First-principles data

| Crystal | Space group | System | Method | Result |
|---|---|---|---|---|
| YCo<sub>2</sub>P<sub>2</sub> | P4/nmm | - | DFT (r2SCAN) | lattice constant a 3.914 angstrom; unit-cell edge length c 8.976 angstrom; theoretical density 6.491 g/cm3; average nearest-neighbour interatomic distance 2.385 angstrom; shortest nearest-neighbor distance 2.204 angstrom |
| SrZn<sub>11</sub> | I4<sub>1</sub>/amd | Hg<sub>Zn</sub> center (site 1 of 3), on 1 of 22 sublattice sites | DFT (r2SCAN) | lattice constant a 10.67 angstrom; unit-cell edge length c 6.835 angstrom; mean distance between the dopant and its 12 nearest neighbours 2.902 angstrom; volumetric strain based on volume per atom 1.908 % |
| Ta<sub>8</sub>Pd | I4/mmm | - | DFT (r2SCAN) | lattice constant a 9.690 angstrom; unit-cell edge length c 3.380 angstrom; theoretical density 16.26 g/cm3; average nearest-neighbour interatomic distance 2.833 angstrom; average bond length from Ta to its 8 closest atoms 2.841 angstrom |
| Sr<sub>2</sub>SnO<sub>4</sub> (distrontium stannate) | Cmce | Na<sub>Sr</sub> center, on 1 of 8 sublattice sites | DFT (r2SCAN) | lattice constant a 5.728 angstrom; b lattice parameter 12.56 angstrom; unit-cell edge length c 5.774 angstrom; mean distance between the dopant and its 8 nearest neighbours 2.781 angstrom; volumetric strain based on volume per atom -0.146 % |